Computed values

| Crystal | Space group | System | Theory | Elastic stiffness coefficient c44 [GPa] | Poisson's ratio (Hill) | Polycrystalline longitudinal elastic wave velocity vl [km s⁻¹] | S-wave velocity of the polycrystalline material [km s⁻¹] | Debye characteristic temperature from elastic data [K] |
|---|---|---|---|---|---|---|---|---|
| AsLiZn | P6_3mc | - | PET-OMat-S (machine-learned potential) | 32.39 | 0.254 | 4.461 | 2.563 | 329.1 |
| BeNaSb | P4/nmm | - | SevenNet-0 (machine-learned potential) | 11.72 | 0.323 | 3.215 | 1.643 | 195.2 |
| ZrPdCuIn | F-43m | on the lattice of TiPdCuIn | r2SCAN | 100.7 | 0.369 | 5.364 | 2.441 | 326.8 |
| AlMo5W4 | P4/mmm | - | SevenNet-l3i5 (machine-learned potential) | 64.92 | 0.381 | 5.041 | 2.212 | 295.5 |